DFT (PBEsol) predicts that HgSc4As4S in R3m has a calculated band gap of 1.20 eV.
DFT-LDA predicts that Na3ClF2 in P-3m1 has a volume of 14.3 Å³/atom.
DFT (r2SCAN) gives ZnCu3 in I4/mmm, No. 139 a resistivity times mean free path, ρλ (in the basal plane) of 6.701 10⁻¹⁶ Ω m² and a resistivity times mean free path, ρλ (along c) of 6.545 10⁻¹⁶ Ω m².
DFT (r2SCAN) predicts that AlGaInSb3 in Cm, No. 8 has a hole mass (harmonic mean over directions) of 0.104 m_e, a shear modulus (Hill average) of 29.29 GPa, a Young's modulus (Hill average) of 73.71 GPa, a Poisson's ratio (Hill average) of 0.258 and a Vickers hardness (empirical estimate) of 4.423 GPa.
r2SCAN+D3(BJ) gives AsSe2S3F in P1, No. 1 a calculated band gap of 0.94 eV.
DFT (PBEsol) gives AgCuO2 in Pmmm a density of states within about 0.2 eV of the Fermi level of 0.498 states/eV per atom, a mean Fermi velocity of 3.348 10⁵ m/s, a shear modulus (Hill average) of 15.52 GPa, a Young's modulus (Hill average) of 44.82 GPa, a Poisson's ratio (Hill average) of 0.444 and a longitudinal speed of sound in a polycrystal of 4.766 km/s.
DFT (PBEsol) predicts that Pb2RbCsSTe2 in Cm, No. 8 has a calculated band gap of 0.84 eV.
PET-OMat-S (machine-learned potential) predicts that Zr4C2SbTe in P-6m2, No. 187 (remark: without LO-TO splitting) has a top optical phonon of 510 cm-1.